{"formula": "adsorbed niobium cluster of 3 atoms on single-layer MoS2", "case": "lowest total energy among the structures sampled, no cluster-surface reaction", "xc": "rev-vdW-DF2", "remark": "the same calculation in r2SCAN+rVV10 missed its lab check; rests on an intact structure that is metastable against reacting with the surface", "binding energy per atom relative to isolated adatoms (positive = bound) [eV]": 1.79, "reaction energy for cluster(N) → cluster(N−1) + isolated adatom, all adsorbed [eV]": 2.88, "ΔE per atom relative to bulk metal [eV]": 2.61}
{"formula": "4-atom Sb cluster on TiN(111) terminated by a complete NH layer at the positions of the next N layer", "case": "lowest total energy among the structures sampled, no cluster-surface reaction", "xc": "PBEsol", "remark": "the same calculation in r2SCAN+rVV10 missed its lab check; an idealized termination", "binding energy per atom relative to isolated adatoms (positive = bound) [eV]": 2.33, "reaction energy for cluster(N) → cluster(N−1) + isolated adatom, all adsorbed [eV]": 3.55, "cohesive energy per atom of the adsorbed cluster, including its bonding to the surface, vs. free atoms (positive = bound) [eV]": 2.69, "E_frag (2 + 2 atoms, fragments adsorbed) [eV]": 2.97}
{"formula": "Cu_n cluster (n = 2) adsorbed on a 1T-phase SnS2 monolayer", "case": "lowest total energy among the structures sampled, no cluster-surface reaction", "xc": "HSE06+D3(BJ)//r2SCAN+rVV10", "remark": "the same calculation in r2SCAN+rVV10 missed its lab check; a much lower form may have been missed; the flat form isn't level", "binding energy per atom relative to isolated adatoms (positive = bound) [eV]": -0.11, "reaction energy for cluster(N) → cluster(N−1) + isolated adatom, all adsorbed [eV]": -0.21, "cohesive energy per atom of the adsorbed cluster, including its bonding to the surface, vs. free atoms (positive = bound) [eV]": 2.56}
{"formula": "4-atom Cu cluster adsorbed on H-passivated Si(100)-2×1, one H bonded to every dimer atom", "case": "lowest total energy among the structures sampled, no cluster-surface reaction", "xc": "r2SCAN+rVV10", "remark": "this method missed its lab check; an atom lies within the surface; includes the cost of raising sunken adatoms to the surface; rests on an intact structure that is metastable against reacting with the surface; the flat form isn't level", "binding energy per atom relative to isolated adatoms (positive = bound) [eV]": 0.54, "reaction energy for cluster(N) → cluster(N−1) + isolated adatom, all adsorbed [eV]": 0.95}